With DD-PBE0 on HSE06 geometries, we obtain for a native Ga interstitial in beta-Ga$_2$O$_3$ (charge +2, spin 1/2, about Cs symmetry, nucleus: Ga with 4 O at 1.82 to 2.13 Å and 1 Ga at 2.49 Å, part of the defect and with the most spin) (remark: this charge is never the stable one) a nuclear quadrupole coupling constant (NQCC) of gallium-69 of -17.7 MHz and a net unpaired spin inside the atomic Voronoi polyhedron of 0.290 electrons. Calculations on Na on Ga's site in wurtzite GaN [P63mc] (charge -1, spin 1/2, about Cs symmetry, nucleus: Ga with 4 N at 1.93 to 1.94 Å, 1.94 Å from the atom with the most spin, mean of 2 alike) with HSE yield a nuclear quadrupole coupling constant (NQCC) of gallium-69 of 15.1 MHz, an asymmetry of the EFG tensor of 0.21, a net unpaired spin inside the atomic Voronoi polyhedron of -0.007 electrons, a l = 0 projected spin population in the atom's PAW sphere of -0.006 electrons, a local p-channel spin population (PAW-sphere projection) of -0.012 electrons and an integrated d spin density inside the atomic PAW sphere of 0.009 electrons. Calculations on a pair made of N substituting for O and a Zn vacancy in GaInO$_4$Zn [P2/m] (Ga and Zn ordered in rows, charge -2, spin 1/2, on the O site with 2 Ga and 2 Zn at a mean 2.03 Å, about Cs symmetry, nucleus: Ga with 4 O at 1.89 to 2.05 Å and 1 N at 1.90 Å, 1.9 Å from the atom with the most spin, mean of 2 alike) with r²SCAN on HSE06 geometries yield a nuclear quadrupole coupling constant (NQCC) of gallium-69 of -20.4 MHz and a net unpaired spin inside the atomic Voronoi polyhedron of -0.008 electrons.